Ti8C5 (R-3m) was studied in GGA-PBEsol, where its D(E) averaged from about 0.4 eV below to about 0.4 eV above EF equals 0.489 states/eV per atom.